Calculated properties

| formula | space group | functional | remark | net magnetic moment μ [Bohr magnetons per atom] |
|---|---|---|---|---|
| triclinic Cr$_4$Al$_{11}$ | P$\bar{1}$, No. 2 | SOGGA | doubtful: the cell's symmetry or starting geometry may have kept it from a lower structure | 0.2 |